| compound | symmetry | system | functional | result |
|---|---|---|---|---|
| Ga2CoRu | P4/mmm, tetragonal | - | DFT (PBEsol) | electronic density of states near the Fermi level (within about 0.2 eV) 0.563 states/eV per atom; avg. Fermi velocity v_F 3.980 10⁵ m/s; modulus of rigidity (Hill average) 105.8 GPa; Hill-averaged Young's modulus 272.6 GPa; elastic constant C11 362.1 GPa; elastic constant C12 119.0 GPa |
| Pd3Pt | Cmmm, orthorhombic | - | WC | electronic density of states near the Fermi level (within about 0.2 eV) 2.034 states/eV per atom; avg. Fermi velocity v_F 2.679 10⁵ m/s; relative total energy (Pm-3m phase taken as zero) -0.31 meV per atom |
| CuO | P4_2/mmc, tetragonal | +1.5% (100) biaxial strain | LDA (VWN) | electronic density of states near the Fermi level (within about 0.2 eV) 0.570 states/eV per atom; avg. Fermi velocity v_F 2.888 10⁵ m/s |
| GaY3N | Pm-3m, cubic | uniaxially strained by +0.8% along [001] | hybrid DFT (HSE06) | electronic density of states near the Fermi level (within about 0.2 eV) 0.336 states/eV per atom; strain energy E_s 0.767 meV per atom; stress along the uniaxial loading direction (positive for tension) 1.443 GPa |
| Mo2IrNi | P4/mmm | - | r2SCAN+rVV10 | electronic density of states near the Fermi level (within about 0.2 eV) 0.659 states/eV per atom; avg. Fermi velocity v_F 4.330 10⁵ m/s; ħω_p (directional average) 6.156 eV; unscreened plasma energy in the basal plane 6.590 eV; free-carrier plasma energy in the c direction 5.182 eV; direction-averaged ρλ 8.942 10⁻¹⁶ Ω m² |
| Al2Cu2NiIrAg2 | P-4m2, tetragonal | - | DFT (PBEsol) | electronic density of states near the Fermi level (within about 0.2 eV) 0.347 states/eV per atom |
| Ni2ZrSi2 | I4/mmm, tetragonal | +1.5% strain along [001], no Poisson relaxation | BLYP | electronic density of states near the Fermi level (within about 0.2 eV) 0.621 states/eV per atom; strain energy E_s 2.264 meV per atom; stress along the uniaxial loading direction (positive for tension) 3.439 GPa |
| Be5Hf | P6/mmm | - | DFT (r2SCAN) | electronic density of states near the Fermi level (within about 0.2 eV) 0.231 states/eV per atom; modulus of rigidity (Hill average) 126.0 GPa; Hill-averaged Young's modulus 288.4 GPa; elastic constant C11 271.6 GPa; elastic constant C12 87.36 GPa; elastic constant C13 51.39 GPa |